* Li2CrBr4 in C2/m, +1.6% biaxial strain in the (010) plane, other dimensions held: PBEsol+DMFT largest lasting moment of a d shell in the paramagnet 3.995 μB, largest instantaneous moment of a d shell 4.050 μB